crystal & space group & system & functional & remark & result \\
\hline
RuCl(CO)$_2$* → Ru(CO)$_2$* + Cl* on Al/Ru-terminated RuAl(110) & - & - & rev-vdW-DF2 & this method missed its lab check & reaction barrier measured from the adsorbed reactant 0.39 eV \\
alpha-Al2O3 & R-3c & C on Al's site next to F on O's site, charge +1, spin 1/2, about C1 symmetry, nucleus: Al with 6 O at 1.76 to 2.17 Å, 3.14 Å from the atom with the most spin & HSE06 hybrid DFT & - & aluminum-27 nuclear quadrupole coupling eQV_zz/h 7.50 MHz; asymmetry parameter of the electric-field-gradient (EFG) tensor 0.86; spin density integrated over the atom's Voronoi cell 0.007 electrons; s-orbital spin population in the atom's PAW sphere 0.001 electrons; site-projected net spin of p character (PAW sphere) 0.002 electrons; d-projected spin magnetization within the atom's PAW sphere 0.001 electrons \\
GeSe$_2$ in the amorphous state & - & reaction Ge-Se + H2O → Ge-OH + H-Se of one molecule with one Ge-Se bond, at one 2.4 Å bond picked for a low product, with the attacked Ge bonded to 4 Se, and the leaving Se to 1 Se and 1 Ge at an angle of 108° to the bond & r2SCAN+rVV10 & not checked against measurements; a learned potential made the glass & insertion energy of the intact molecule from the gas phase to a site beside the bond in the empty glass -0.21 eV \\
SiO$_2$ (amorphous, free surface OH: 1.4 nm⁻²) & - & etch step (*O)3Si(OH) + HF(g) + H2O(g) → (*O)2SiF(OH) + *OH + H2O(g) (HF breaking the Si-O back bond, with H2O as the proton's relay), Si site, reactant r(Si-O) = 1.62, 1.63, 1.65, 1.66 Å, rupture of the 1.66 Å bond, A$_{cell}$ = 1.45 nm² & transition-state theory on r2SCAN+rVV10 & this method missed its lab check on barriers; one patch of a glass that a learned potential made; one site of one small amorphous model; the surface is metastable, as it has a lower form & log10 k (k in s⁻¹, reaction from the adsorbed state, 25 °C) 2.8; log10 k (k in s⁻¹, reaction from the adsorbed state, 250 °C) 6.7; log10 k (k in s⁻¹, reaction from the adsorbed state, 600 °C) 8.7 \\
bare monoclinic HfO2(-111) & - & surface Hf atom (bonded to 6 O, and to F of the adsorbate; 1.3 Å below the adsorbate-free surface's top heavy atom) beside reacted SiMe3F (split into C3H9Si (on O) and F (on Hf)), coverage 0.76 per nm² & r2SCAN+rVV10 & other products may be lower & smallest bonded Hf–O distance 2.05 angstrom; longest Hf–O bond length 2.23 angstrom; interatomic distance of the Hf-F bond (substrate to adsorbate) 2.02 angstrom \\
cubic InP & F$\bar{4}$3m & complex formed by P on the In site and N substituting for P, lowest-energy configuration for each charge state & HSE06 hybrid DFT & the pair may not be bound & CTL (+2/0) referenced to the valence band edge, cell volume changed hydrostatically by -1.5% 0.631 eV; CTL (+2/0) referenced to the valence band edge, cell volume changed hydrostatically by +1.5% 0.629 eV; (+2/0) transition level above the valence band maximum under -2% biaxial (001) in-plane strain, for the lowest-energy orientation 0.579 eV; (+2/0) transition level above the valence band maximum under +2% biaxial (001) in-plane strain, for the lowest-energy orientation 0.548 eV; thermodynamic transition level (+2/0) relative to the valence band maximum, uniaxial stress along [110] giving -1% strain, energetically preferred orientation 0.563 eV; thermodynamic transition level (+2/0) relative to the valence band maximum, uniaxial stress along [110] giving +1% strain, energetically preferred orientation 0.593 eV \\
Hf silicate Hf-O scission by H$_2$O$_2$(aq) (cluster model HfF$_3$-OSi(OH)$_3$, no O-O scission) & - & 3 additional explicit water molecules, 1 M etchant, pathway in which the metal first binds the incoming group & PBE0-D3(BJ)/SMD//B3LYP-D4 & this method missed its lab check; B3LYP-D4 and ωB97M-V disagree, so the saddle may be misplaced; the metal has fewer neighbors than in many solids, so may react far more easily than its film; the metal may hold too few waters; ωB97M-V's barriers on metals are below measured ones; forms with a further bridge, which can be much lower, were left out & largest free energy barrier at 25 °C measured from the reactants or any preceding minimum 46.9 kJ mol⁻¹; log10(k$_{Eyring}$/s⁻¹) per bond at 25 °C with 1 mol/L etchant 4.6 \\
amorphous InZnO_x (In/Zn = 5/1) & - & O atom (bonded to 3 In at 2.04 to 2.09 Å), non-defective cell, melt-quench realization 5 & HSE06 on r2SCAN geometries & such values missed their lab check; a learned potential made the glass & ¹⁷O QCC (C_Q) 5.45 MHz \\
clean 2×1-reconstructed Si(001) surface & - & band of the twist of GeH2 bonded to two Ge (one mode per cell) at the reacting site after the step Ge2H6(g) → Ge2H5* + H* (at neighbouring atoms of two dimers in one row (bare Si and bare Ge)), 2.4 nm² supercell & rev-vdW-DF2 & the product may have lower forms & harmonic vibrational wavenumber ν̃ 579 cm⁻¹ \\
amorphous indium gallium zinc oxide with an atomic ratio of In:Ga:Zn = 1:1:2 & - & In atom (bonded to 5 O at 2.07 to 2.33 Å), non-defective cell, melt-quench realization 7 & HSE06 on r2SCAN geometries & such values missed their lab check, which had only other elements; a learned potential made the glass & ¹¹⁵In quadrupole coupling C_Q (eQV_zz/h) 156 MHz \\
Br-covered Nb(110) at a coverage of 1.1 Br atoms/nm², starting from the clean surface & - & surface unit cell of 0.92 nm² & rev-vdW-DF2//r2SCAN+rVV10 & r2SCAN+rVV10 missed its lab check on level shifts & φ 4.57 eV; ΔΦ relative to the unmodified surface -0.15 eV \\
amorphous In-Ga-Zn oxide (In:Ga:Zn = 2:3:1) & - & Ga atom (with a share of the trapped electrons; neighbours O at 1.85, 1.87 and 2.06 Å; nearest metal Ga at 2.47 Å; 1.79 Å from the defect) at an O vacancy holding one H (charge -1; as H on metal; the missing O was bonded to 1 In, 2 Ga and 1 Zn; nearest metals Ga at 1.6 Å, Ga at 1.8 Å, Zn at 2.5 Å, In at 2.8 Å and Ga at 3.3 Å) & HSE06 ΔSCF on r2SCAN geometries & not checked against measurements; a learned potential made the glass; metals trap two of the electrons, and in HSE06 such forms are almost never as stable as charge +1; without the cell's charged background, about 0.2 eV higher per unit of positive charge & Ga 2p core-level binding energy shift relative to the Ga average in the defect-free film -0.40 eV \\
interstitial Ge in amorphous W$_{36}$Si$_{14}$N$_{50}$ & - & atom relaxed after insertion at the largest voids, unweighted mean over sites & r2SCAN meta-GGA & not checked against measurements; a learned potential made the glass; the glass settled further at some sites & insertion energy relative to bulk Ge 0.72 eV \\
bare zinc-blende ZnS(110) & - & Cl atom (bonded to Si, and to Zn of the surface) of intact adsorbed SiMe3Cl, surface concentration Γ = 0.82 nm⁻² & HSE06 ΔSCF on r2SCAN+rVV10 geometries & not checked against measurements & Cl 2p3/2 binding energy shift relative to Cl bonded to Si in gas-phase trimethylchlorosilane -0.07 eV \\
β-phase Si$_3$N$_4$(0001), clean and reconstructed & - & one impact of a neutral 25 eV Ne atom, normal impact, 0.1 Å off the highest Si site, straight-line path 0.10 Å from an Si 0.6 Å beneath the top and 1.66 Å from an N at the top, slab temperature 0 K, depth zero at the host's top atom, positive beneath and negative above it & r2SCAN molecular dynamics & one trajectory, not a mean & projectile KE after 35.7 fs 4.67 eV; projectile KE after 45.1 fs 4.90 eV; projectile KE after 54.4 fs 4.91 eV \\
monoclinic ZrO$_2$ & - & complex formed by the O vacancy and La substituting for Zr, charge -2, spin 1/2, on the O site with 3 Zr at a mean 2.09 Å, about C1 symmetry, nucleus: Zr with 7 O at 2.06 to 2.26 Å, 3.55 Å from the atom with the most spin & r2SCAN on HSE06 geometries & not checked against measurements & ⁹¹Zr quadrupole coupling constant C$_Q$ -21.9 MHz \\